Simulation summary

Zr2B (R-3m), C substituting for B, 1 in 8
functional: optB88-vdW
D(E) averaged from about 0.4 eV below to about 0.4 eV above EF: 0.715 states/eV per atom

hexagonal cuprous phosphide
functional: MS1
D(E) averaged from about 0.4 eV below to about 0.4 eV above EF: 0.151 states/eV per atom